crystal; symmetry; system; theory; result
monoclinic Nb5V; C2/m, No. 12; (110) surface plane, 12.2 Å film; DFT-HSE06; computed band-gap energy 0.00 eV
monoclinic InGaAl2S6; C2/c, No. 15; neutral In monovacancy (VIn), 40-atom cell; DFT-r2SCAN; "average outward breathing displacement of the defect's nearest neighbours 0.373 Å; largest displacement of a host atom 0.819 Å"
Cd2Zn4S3Se3; Pm; Hg substituting for Zn (site 1 of 4), 1 in 8; DFT-HSE06; "computed largest gap near EF 1.950 eV; computed occupied-unoccupied gap 1.950 eV"
tetragonal In5CP4; I4/m, No. 87; -; PET-OMAD-S (machine-learned potential); "C44 24.59 GPa; maximum zone-centre phonon frequency ω_max of the modelled cell 400.3 1/cm; Hill-averaged Poisson ratio 0.306; longitudinal sound velocity vl (polycrystalline) 4.595 km s⁻¹; isotropic aggregate VS 2.429 km s⁻¹; elastic Debye temperature θD 303.1 K"